{"compound": "Ga2La3", "space_group": "I4/mmm", "system": "biaxial ε∥ = +1.5%, (001) plane", "method": "DFT (PBEsol)", "cell volume per atom [Å^3/atom]": 26.8}
{"compound": "W2Hf2CN2", "space_group": "Imm2", "method": "hybrid DFT (HSE06)", "calculated Eg [eV]": 0.00}